Q: What does HSE06 hybrid DFT give for a copper-for-gallium substitution (CuGa) in zinc blende GaP (F-43m) (charge 0, spin 1, about C3v symmetry, nucleus: Cu with 4 P at 2.27 to 2.32 Å, part of the defect and with the most spin) (remark: transition-metal guests' couplings missed their lab check; sensitive to the k-mesh; rough, as it's sensitive to the k-mesh; the orbital term is left out, and may be large)?
A: The dipolar ⁶³Cu hyperfine coupling A_dip (A∥ = A_iso + 2A_dip) is -31.5 MHz.